Calculated properties

SOGGA predicts that CsNa2F3 (space group Immm) has an electron effective mass of 0.50 electron masses.

HSE06 hybrid DFT gives Ir substituting for Hf in HfO2 (space group P42/nmc) (1 in 8) a lattice constant c of 5.262 Å, a mean distance from the doped site to its 4 nearest neighbours of 1.995 Å and a change in volume per atom of 1.494 %.

HSE06 hybrid DFT predicts that a Hg substitutional (HgIn) in In (space group #139) (sublattice concentration 1/32) has a density of states within about 0.4 eV of the Fermi level of 0.384 states/eV per atom.

vdW-DF-C09 predicts that a neutral Al vacancy (next to 1 As and 3 Sb) in In3Al3As5Sb (space group P3m1) (36-atom cell) has a computed gap between filled and empty levels of 0.000 eV.

optB86b-vdW predicts that Pd at the Ge position (PdGe) in orthorhombic CuGeO<sub>3</sub> (with 25% palladium) (remark: not the ground state) has a net spin moment of the cell of 0.090 μB and a largest spin moment on one atom of 0.369 μB.

r2SCAN meta-GGA predicts that the (101) surface plane of CuMo (space group #123) (8.7 Å thick film) has a density of states within about 0.2 eV of the Fermi level of 0.729 states/eV per atom.

DFT (PBEsol) gives the (110) surface plane of gamma-FeSi<sub>2</sub> (3.8 Å thick film) a density of states within about 0.2 eV of the Fermi level of 0.510 states/eV per atom.

DFT (PBEsol) gives Cu<sub>4</sub>Ge (space group #87) a density of states within about 0.4 eV of the Fermi level of 0.268 states/eV per atom.

PET-OMat-S (machine-learned potential) predicts that Pb at the Hf position (PbHf) in Hf<sub>6</sub>CN (space group #163) (sublattice concentration 1/24) has a substitution energy of 2.13 eV.

HISS predicts that the (010) surface plane of MgBa<sub>3</sub>Ge<sub>2</sub> (space group #72) (7.7 Å thick film) (remark: doubtful: it includes the strain energy of another functional's geometry) has a surface energy of 0.41 J/m².

r2SCAN meta-GGA gives Mg2Hg2Zn3S7 (space group Cm) a computed band gap of 1.80 eV.

DFT (PBEsol) predicts that Sn<sub>4</sub>AuPdAg (space group #10) has a formation energy of -0.24 eV per atom.